| formula | case | theory | remark | most stable charge state [e] |
|---|---|---|---|---|
| interstitial Cu solute atom in organically modified silicate glass (SiCOH) with two methyl groups to every three Si | Fermi level at the middle of the band gap | DD-PBE0 on r2SCAN geometries | not checked against measurements; the glass is a bond-switching model | 1 |
| magnesium interstitial in amorphous Si3N4 | Fermi level at the middle of the band gap | r²SCAN | not checked against measurements; a learned potential made the glass; no lower charge was tried; the guest binds to a flaw of the glass in some cells | 0.00 |
| an extra In atom in amorphous silicon oxycarbide with 9% C and no H | Fermi level at mid-gap | HSE06 on r2SCAN geometries | not checked against measurements; the glass is a bond-switching model | 1 |
| copper interstitial in amorphous Al2SiO5 | Fermi level at the middle of the band gap | r²SCAN | not checked against measurements; a learned potential made the glass | 1 |